DFT results

crystal & space group & case & method & result \\
\hline
Cs2PtPo2 & Immm & - & r²SCAN+rVV10 & conduction-band effective mass 0.53 m_0 \\
Sr$_{5}$Cr$_{5}$O$_{14}$ & R$\bar{3}$m & - & HSE06 & theoretical band gap in one spin channel 4.00 eV \\
Ru2VGe & P4/mmm & - & r2SCAN & unscreened plasma energy of the conduction electrons 2.06 eV; smallest eigenvalue of the unscreened plasma frequency tensor 1.90 eV; first (lowest) plasmon energy 19.59 eV; solar absorptance of an opaque sample 43 %; visible light transmittance of a 10 nm film 11 %; spectral width of the hyperbolic regime 0.00 eV \\
Ti$_{2}$Rh$_{5}$Ir & Amm2 & - & r2SCAN & DOS at E$_{F}$ with SOC 0.74 per eV per atom; spin-orbit-corrected cohesive energy E$_{coh}$ 5.91 eV atom⁻¹ \\
C$_{11}$H$_{10}$BF$_{2}$IN$_{2}$ & P$\bar{1}$ & - & r²SCAN+rVV10 & conduction-band effective mass 12.00 m_0 \\
HoAl & Pbcm & - & r2SCAN & ΔH$_{f}$ -0.48 eV atom⁻¹ \\
Y$_{2}$ZnAl & Fm$\bar{3}$m & - & r2SCAN & electronic DOS at the Fermi energy 0.56 per eV per atom \\
Pd3SnTe & Pmmn & - & r²SCAN+rVV10 & average QTAIM atomic volume of Pd 17.0 Å3; average QTAIM atomic volume of Sn 16.8 Å3; average QTAIM atomic volume of Te 26.6 Å3 \\
TlSb$_{4}$F$_{13}$ & I$\bar{4}$ & - & r2SCAN & m$_{e}$* (∥ ab) 1.1 m_0; electron effective mass along [001] 2.8 m_0 \\
BaAgInP$_{2}$ & C2/m & - & r²SCAN+rVV10 & average Ba Bader charge 1.37 e; average Ag Bader charge 0.06 e; average In Bader charge 0.83 e; average P Bader charge -1.13 e \\
Cr(NH$_{3}$)$_{2}$HP$_{2}$O$_{7}$·3H$_{2}$O & P$\bar{1}$ & - & r²SCAN+U+rVV10 shifted to the HSE06 gap & refractive index for 589 nm light polarised at an angle of 43° to the b-axis 1.57; refractive index n at 21° from [100] (λ = 589 nm) 1.58; refractive index at 589 nm at 31° to the c axis 1.59 \\
Li$_{4}$FeGeO$_{6}$ & C2 & - & r²SCAN+U & electron effective mass along a direction 12° from [10$\bar{1}$] 4.4 m_0; b-axis electron effective mass 6.0 m_0; electron effective mass along a direction 13° from [101] 7.4 m_0 \\
GdNi$_{7}$O$_{12}$ & Im$\bar{3}$ & - & r²SCAN+U & first-neighbor distance r(Ni–O) 1.87 Å; first-neighbor distance r(Gd–O) 2.56 Å \\
ZrCo3 & R-3m & - & r2SCAN & partial DOS of Zr 4d states at E$_{F}$ per eV and Zr atom 0.70; partial DOS of Co 3d states at E$_{F}$ per eV and Co atom 1.02 \\
LiCaPaF8 & I-4 & - & r²SCAN shifted to the HSE06 gap & index of refraction at 589 nm for light polarized perpendicular to the c-axis 1.54; n (E ∥ c, λ = 589 nm) 1.57 \\
Mg2Pt3Al5 & Cmc21 & - & r2SCAN & electronic DOS at the Fermi energy 0.30 per eV per atom \\
Sr$_{2}$ZnGa$_{5}$ & Cmcm & - & r2SCAN & minimum Ga–Ga interatomic distance 2.51 Å; first-neighbor distance r(Zn–Ga) 2.51 Å; first-neighbor distance r(Sr–Ga) 3.28 Å \\
Ba2Cu2Ga & R-3m & - & r²SCAN+rVV10 & Drude plasma energy ħΩ_p 3.79 eV; root mean square (RMS) electron velocity on the Fermi surface 5.43 ×10⁵ m/s; product of electrical resistivity ρ and carrier mean free path λ 20.8 ×10⁻¹⁶ Ω m²; minimum unscreened plasma frequency 2.33 eV; maximum plasma energy ħω_p 4.33 eV; ρλ product along the best axis 16.9 ×10⁻¹⁶ Ω m² \\
Ca$_{2}$NiIr$_{4}$Ge$_{3}$ & P$\bar{4}$m2 & - & r2SCAN & electronic DOS at the Fermi energy 0.40 per eV per atom \\
TlIrBr$_{6}$ & C2/m & - & r²SCAN+rVV10 & theoretical direct band gap with SOC 0.88 eV \\
PuBi$_{2}$ & Cmcm & - & r²SCAN+rVV10 & average Pu Bader charge 1.20 e; average Bi Bader charge -0.60 e \\
KAgMgCl$_{6}$ & C2 & - & r²SCAN+rVV10 & ΔH$_{f}$ -1.42 eV atom⁻¹ \\
NiRuAl$_{2}$ & P4/mmm & Mössbauer hyperfine parameters of 99Ru & r2SCAN & Ru Mössbauer shift δ (w.r.t. Ru metal) -0.41 mm/s; electric quadrupole interaction parameter eQV_zz for ruthenium -0.06 mm/s; ruthenium electric field gradient (V$_{zz}$) -0.74 ×10²¹ V/m²; η of the EFG at Ru 0.00 \\
V$_{3}$Fe$_{5}$B$_{2}$ & P4/mbm & - & r2SCAN & boron electric field gradient (V$_{zz}$) -0.31 ×10²¹ V/m²; η of the EFG at B 0.13; magnitude of C$_{Q}$(B) 0.305 MHz; maximum boron nuclear quadrupole resonance (NQR) frequency 0.153 MHz \\